r2SCAN run on amorphous gallium zinc oxide with an atomic Ga:Zn ratio of 5:1, Ga atom (with a share of the trapped electrons; neighbours O at 1.84, 1.91 and 1.94 Å; nearest metal Ga at 2.40 Å; 3.2 Å from the defect) at interstitial H (charge -1; as a hydroxyl; nearest metals Ga at 2.5 Å, Ga at 2.8 Å, Ga at 2.8 Å, Ga at 2.8 Å and Zn at 3.2 Å) (remark: not checked against measurements; a learned potential made the glass; metals trap two of the electrons; without the cell's charged background, about 0.2 eV higher per unit of positive charge; with the core hole its sign may differ) finished: initial-state ΔBE(Ga 1s) vs. the Ga mean in the defect-free film = -0.06 eV, initial-state Ga 1s core-level shift (CLS) from the same atom's binding energy in the pristine structure = 0.22 eV
r2SCAN run on amorphous indium gallium oxide with an atomic In:Ga ratio of 1:2, Ga atom (bonded to 5 O; 3.35 Å from the defect) at an O vacancy (charge +2; the missing O was bonded to 2 In and 1 Ga; nearest metals In at 2.2 Å, In at 2.3 Å, Ga at 2.8 Å, Ga at 3.3 Å and Ga at 3.5 Å) (remark: not checked against measurements; a learned potential made the glass; includes a lasting rearrangement of the glass; without the cell's charged background, about 0.2 eV higher per unit of positive charge; with the core hole its sign may differ) finished: initial-state ΔBE(Ga 1s) vs. the Ga mean in the defect-free film = 0.23 eV, initial-state Ga 1s core-level shift (CLS) from the same atom's binding energy in the pristine structure = 0.16 eV
r2SCAN run on amorphous phase of In-Ga-Zn-O with 1:4:1 cation stoichiometry, Ga atom (bonded to 4 O; 3.92 Å from the defect) at interstitial H (charge -1; as a hydroxyl; nearest metals Zn at 2.7 Å, In at 2.7 Å, In at 3.1 Å, Zn at 3.2 Å and Ga at 3.3 Å) (remark: not checked against measurements; a learned potential made the glass; metals trap two of the electrons, and in HSE06 such forms are almost never as stable as charge +1; without the cell's charged background, about 0.2 eV higher per unit of positive charge; with the core hole its sign may differ) finished: initial-state ΔBE(Ga 1s) vs. the Ga mean in the defect-free film = 0.30 eV, initial-state Ga 1s core-level shift (CLS) from the same atom's binding energy in the pristine structure = -0.05 eV
r2SCAN run on amorphous gallium zinc oxide with an atomic Ga:Zn ratio of 2:1, Ga atom (bonded to 4 O; 3.98 Å from the defect) at interstitial H (charge -1; as a hydroxyl; nearest metals Ga at 2.4 Å, Ga at 2.4 Å, Ga at 2.6 Å, Ga at 2.9 Å and Ga at 3.0 Å) (remark: not checked against measurements; a learned potential made the glass; metals trap two of the electrons; includes a lasting rearrangement of the glass; without the cell's charged background, about 0.2 eV higher per unit of positive charge; with the core hole its sign may differ) finished: initial-state ΔBE(Ga 1s) vs. the Ga mean in the defect-free film = -0.05 eV, initial-state Ga 1s core-level shift (CLS) from the same atom's binding energy in the pristine structure = -0.08 eV